Simulation summary

gaseous MnO⁻, quintet, anion of: manganese monoxide
functional: PBE0-D3(BJ)//ωB97X-D3(BJ)
spin-state electronic energy gap (septet minus quintet): 0.09 eV